First-principles data

With HSE, we obtain for Zn3Li (space group No. 194) an enthalpy of formation of -0.15 eV/atom.
With HSE, we obtain for MgCd2ZnS2O2 (space group Pm) an enthalpy of formation of -1.29 eV/atom.
With BEEF-vdW, we obtain for Sc3S4 (space group I4/mmm) an enthalpy of formation of -1.96 eV/atom.
Calculations on In4LaCa (space group No. 44) with r2SCAN+SOC yield an enthalpy of formation of -0.60 eV/atom.